DFT results

Re2Rb3OBr10 [#139]
functional: r2SCAN+rVV10
energy above hull: 58 meV/atom
cohesive energy: 3.41 eV/atom
density: 4.78 g/cm³
formation energy with spin-orbit coupling: -1.143 eV/atom

TiMnKCl6 [#15]
functional: r2SCAN+U+rVV10
electrons per atom (filled shells, K 3p): 6.0
band centre from the valence band top (filled shells, K 3p): -12.72 eV
electrons per atom (filled shells, Mn 3d): 5.2
band centre from the valence band top (filled shells, Mn 3d): -3.43 eV
electrons per atom (filled shells, Ti 3d): 2.4
band centre from the valence band top (filled shells, Ti 3d): -2.58 eV